Within PBEsol on r2SCAN+rVV10 geometries, a free-standing (011) film of 5 cation layers cut from antipolar orthorhombic (Pbca) ZrO2 (indexed on a 10.1 × 5.3 × 5.1 Å cell, bare) (remark: not checked against measurements) is found to have a surface energy (mean of both faces) of 1.60 J/m², an energy relative to the bulk monoclinic (P21/c) phase of 776.4 meV per cation, an energy of the crystal that it was cut from relative to the bulk monoclinic (P21/c) phase of 41.0 meV per cation and a magnitude of the difference between its faces' vacuum levels of 0.01 eV.

Within optB88-vdW//rev-vdW-DF2, the (3 1 0) face of CuAl (space group C2/m) (outer planes as cut: Al/Cu/Al/Cu at depths of 0.0/0.3/0.7/0.9 Å, axes: 12.1 × 4.1 × 6.9 Å) (remark: not checked against measurements) is found to have a surface energy (at mid-range chemical potentials) of 1.46 J/m².

The (1 0 0) face of HfSi (space group Pnma) (outer planes as cut: Si/Si/Hf/Hf at depths of 0.0/0.6/1.5/2.5 Å, axes: 6.9 × 3.8 × 5.2 Å) was studied in optB88-vdW//rev-vdW-DF2 (remark: not checked against measurements), where its surface energy (at mid-range chemical potentials) equals 2.04 J/m².

a freestanding (011)-oriented monoclinic Hf0.5Zr0.5O2 (P21/c) thin film with a thickness of 8 cation layers (cations ordered in alternating Hf and Zr planes, 5 H2O per surface, in-plane cell area 38 Å²) was studied in PBEsol on r2SCAN+rVV10 geometries (remark: the same calculation in r2SCAN+rVV10 missed its lab check), where its surface energy (mean of both faces, relative to the crystal and free H2O at 0 K) equals -0.90 J/m² and its energy change from the bare film (per H2O taken up, negative if favorable) equals -1.152 eV.

The (553) surface of CoSi2 (fluorite structure, unreconstructed, terrace ending in a whole Si-Co-Si layer, vicinal to (111), lowest-energy edge termination in PBEsol at midway chemical potentials, whose least coordinated atom is Co with 6 neighbours, stoichiometric) was studied in RPBE on rescaled PBEsol geometries (remark: not checked against measurements), where its surface energy equals 1.47 J/m².

Within r2SCAN on r2SCAN+rVV10 geometries, a freestanding (011)-oriented monoclinic HfO2 (P21/c) thin film with a thickness of 8 cation layers (HCl adsorbed on both faces, 1 per 37 Å² on each) (remark: not checked against measurements) is found to have a surface energy (mean of both faces, relative to the crystal and free HCl at 0 K) of 0.53 J/m², an energy relative to the bulk monoclinic (P21/c) phase and free HCl at 0 K of 154.3 meV per cation and an energy change from the bare film (per HCl taken up, negative if favorable) of -2.841 eV.

The (0 1 1) face of Ni2Si (space group Pnma) (outer planes as cut: Ni2/Ni2/Ni2/Si2 at depths of 0.0/0.3/1.2/1.4 Å, axes: 5.0 × 3.7 × 7.0 Å) was studied in RPBE//rev-vdW-DF2 (remark: not checked against measurements), where its surface energy (at mid-range chemical potentials) equals 2.07 J/m².

a free-standing (-201) film of 6 cation layers cut from β (C2/m) Ga2O3 (indexed on a 12.2 × 3.0 × 5.8 Å cell, 2×1 cell, with 1 NH3 taken up on each face per 45 Å² cell) was studied in one-shot HSE06 on r2SCAN+rVV10 orbitals and geometries (remark: not checked against measurements), where its surface energy (mean of both faces, relative to the crystal and free NH3 at 0 K) equals 0.52 J/m², its energy relative to the bulk β (C2/m) phase and free NH3 at 0 K equals 120.7 meV per cation and its energy change from the bare film (per NH3 taken up, negative if favorable) equals -1.199 eV.

a freestanding (10-10)-oriented film of wurtzite AlN (P63mc, 3 cation layers thick) (no adsorbates) was studied in r2SCAN+rVV10 (remark: not checked against measurements; it may have no barrier to the lower form; only metastable), where its surface energy (mean of both faces) equals 2.61 J/m², its energy relative to the bulk wurtzite (P63mc) phase equals 837.9 meV per cation, its energy above the lowest structure found for this film equals 19 meV per cation and its magnitude of the difference between its faces' vacuum levels equals 0.01 eV.

Within LDA on rescaled PBEsol geometries, the (2 2 1) face of TiN (space group Fm-3m) (unreconstructed, vicinal to N-terminated (111), second most stable step-edge termination (PBEsol, mid-range chemical potentials), lowest-coordinated atom 2-fold N, excess of 0.33 N atoms per period relative to bulk plus terraces) (remark: not checked against measurements; may include a rearrangement that the flat terrace's cell can't make) is found to have a surface energy (chemical potentials midway between the pure elements' limits) of 5.50 J/m².

Within r2SCAN+rVV10//rev-vdW-DF2, the (0001) face of Ni2Al3 (space group P-3m1) (outer planes as cut: Ni/Al/Al/Ni at depths of 0.0/1.0/2.4/3.5 Å, axes: 4.0 × 4.0 × 4.9 Å) (remark: not checked against measurements) is found to have a surface energy (at mid-range chemical potentials) of 3.56 J/m².

The (110) surface of Mo3Al (space group Pm-3n) (outer planes as cut: Mo2/Mo2/Mo2/Al2 at depths of 0.0/0.9/1.8/2.6 Å) was studied in optB88-vdW//rev-vdW-DF2 (remark: not checked against measurements), where its surface energy (at mid-range chemical potentials) equals 3.47 J/m².

Within RPBE//rev-vdW-DF2, the (0 0 1) face of Al3Ta (space group I4/mmm) (outer planes as cut: AlTa/Al2/AlTa/Al2 at depths of 0.0/2.1/4.3/6.4 Å, axes: 3.8 × 3.8 × 8.6 Å) (remark: not checked against measurements) is found to have a surface energy (at mid-range chemical potentials) of 2.17 J/m².

The (0 1 0) face of ScSi (space group Cmcm) (outer planes as cut: Sc/Sc/Si/Si at depths of 0.0/2.2/2.8/4.4 Å, axes: 4.0 × 9.9 × 3.7 Å) was studied in rev-vdW-DF2 (remark: not checked against measurements), where its surface energy (at mid-range chemical potentials) equals 2.87 J/m², its surface energy (Si-poor limit) equals 2.26 J/m² and its surface energy (Si-rich limit) equals 3.47 J/m².

an isolated slab of 6 cation layers cleaved from bulk rutile TiO2 (P42/mnm) along the (101) plane (2×1 cell, with 1 × (O replaced by 2 F) on each face per 50 Å² cell) was studied in r2SCAN+rVV10 (remark: not checked against measurements), where its surface energy (mean of both faces, relative to the crystal and free HF and H2O at 0 K) equals 0.76 J/m², its energy change from the bare film (per O replaced by 2 F, taking up HF and giving off H2O, negative if favorable) equals -2.187 eV, its magnitude of the difference between its faces' vacuum levels equals 0.01 eV and its change in ionisation energy from the bare film (from the bulk band edge, mean of both faces) equals 0.76 eV.

The (0 1 1) face of Rh2Si (space group Pnma) (outer planes as cut: Si2/Si2/Rh2/Rh2 at depths of 0.0/1.0/1.1/2.1 Å, axes: 5.5 × 3.9 × 7.4 Å) was studied in r2SCAN+rVV10//rev-vdW-DF2 (remark: not checked against measurements), where its surface energy (at mid-range chemical potentials) equals 2.66 J/m².

Within r2SCAN+rVV10//rev-vdW-DF2, the (10-12) surface of TaSi2 (space group P6422) (outer planes as cut: Si/Si2/Si/TaSi at depths of 0.0/0.5/0.9/1.3 Å) (remark: not checked against measurements) is found to have a surface energy (at mid-range chemical potentials) of 2.37 J/m².

an isolated slab of 6 cation layers cleaved from bulk rutile SnO2 (P42/mnm) along the (100) plane (2×1 cell, with 1 × (O replaced by 2 Cl) on each face per 30 Å² cell) was studied in r2SCAN on r2SCAN+rVV10 geometries (remark: not checked against measurements), where its surface energy (mean of both faces, relative to the crystal and free HCl and H2O at 0 K) equals 0.82 J/m², its energy relative to the bulk rutile (P42/mnm) phase and free HCl and H2O at 0 K equals 258.6 meV per cation, its energy change from the bare film (per O replaced by 2 Cl, taking up HCl and giving off H2O, negative if favorable) equals -1.204 eV and its magnitude of the difference between its faces' vacuum levels equals 0.00 eV.

Within r2SCAN on r2SCAN+rVV10 geometries, a freestanding (11-20)-oriented film of wurtzite GaN (P63mc, 10 cation layers thick) (H2O adsorbed on both faces, 3 per 29 Å² on each) (remark: the same calculation in r2SCAN+rVV10 missed its lab check) is found to have a surface energy (mean of both faces, relative to the crystal and free H2O at 0 K) of -1.17 J/m² and an energy change from the bare film (per H2O taken up, negative if favorable) of -1.866 eV.

Within optB88-vdW//rev-vdW-DF2, the (111) surface of TiSi (space group Pnma) (outer planes as cut: Si/Ti/Si/Ti at depths of 0.0/0.6/0.8/1.0 Å, axes: 6.5 × 3.6 × 5.0 Å) (remark: not checked against measurements) is found to have a surface energy of 1.98 J/m².

an unsupported 8-cation-layer slab model of the (01-12) surface of α-Al2O3 (corundum, R-3c) (indexing cell: 4.8 × 4.8 × 13.0 Å, surface substitution: O → 2 F, count on each face: 1 per 24 Å² cell) was studied in r2SCAN+rVV10 (remark: not checked against measurements), where its surface energy (mean of both faces, relative to the crystal and free HF and H2O at 0 K) equals 0.81 J/m², its energy relative to the bulk α (corundum, R-3c) phase and free HF and H2O at 0 K equals 153.3 meV per cation, its energy change from the bare film (per O replaced by 2 F, taking up HF and giving off H2O, negative if favorable) equals -2.092 eV, its magnitude of the difference between its faces' vacuum levels equals 0.01 eV and its change in ionisation energy from the bare film (from the bulk band edge, mean of both faces) equals 2.63 eV.

a (110)-cut slab of B1-MgO (Fm-3m) with 10 cationic layers and vacuum on both sides (2×2 lateral supercell (A = 50 Å²), top and bottom surfaces each carrying 2 HF) was studied in r2SCAN on r2SCAN+rVV10 geometries (remark: not checked against measurements), where its surface energy (mean of both faces, relative to the crystal and free HF at 0 K) equals 0.41 J/m², its energy relative to the bulk rock salt (Fm-3m) phase and free HF at 0 K equals 63.0 meV per cation and its energy change from the bare film (per HF taken up, negative if favorable) equals -3.267 eV.

The (2 1 0) face of NiSi2 (space group Fm-3m) (outer planes as cut: Ni/Si2/Ni/Si2 at depths of 0.0/0.6/1.2/1.8 Å) was studied in optB88-vdW//rev-vdW-DF2 (remark: not checked against measurements; in this method the crystal is unstable against its neighbouring phases), where its surface energy (at mid-range chemical potentials) equals 1.41 J/m².

Within r2SCAN+rVV10//rev-vdW-DF2, the (1 1 1) face of NiSi (space group Pnma) (outer planes as cut: Si/Ni/Si2/Ni at depths of 0.0/0.2/0.4/0.6 Å, axes: 5.2 × 3.4 × 5.6 Å) (remark: not checked against measurements) is found to have a surface energy (at mid-range chemical potentials) of 2.00 J/m².

The (1 1 1) face of CuAl2 (space group I4/mcm) (outer planes as cut: Cu2/Al/Al2/Al at depths of 0.0/0.2/0.8/1.4 Å, axes: 6.0 × 6.0 × 4.9 Å) was studied in r2SCAN+rVV10//rev-vdW-DF2 (remark: not checked against measurements; in this method the crystal is unstable against its neighbouring phases), where its surface energy (at mid-range chemical potentials) equals 1.77 J/m².

Within r2SCAN+rVV10, a freestanding (10-10)-oriented film of wurtzite ZnO (P63mc, 6 cation layers thick) (2×1 lateral supercell (A = 34 Å²), top and bottom surfaces each carrying 1 H2O) (remark: this method missed its lab check) is found to have a surface energy (mean of both faces, relative to the crystal and free H2O at 0 K) of 0.64 J/m² and an energy change from the bare film (per H2O taken up, negative if favorable) of -1.364 eV.